{"formula": "Sn2Ag6Sr", "sg": "#123", "case": "Pb at the Ag position (Pb_Ag) (14-fold site), 1 in 24", "xc": "r²SCAN", "density of states within about 0.4 eV of the Fermi energy [states/eV per atom]": 0.282}
{"formula": "Mg6ZnAl", "sg": "P3m1", "xc": "mTASK", "density of states within about 0.4 eV of the Fermi energy [states/eV per atom]": 0.305}